DFT results

Task: estimate the SevenNet-l3i5+D3(BJ) (machine-learned potential) result for MgScZrIr in F-43m.
Answer: formation enthalpy -0.49 eV atom⁻¹

Task: estimate the SevenNet-l3i5 (machine-learned potential) result for ordered Hf0.5Ti0.5NiSi0.25Ge0.75 in Cm.
Answer: formation enthalpy -0.71 eV atom⁻¹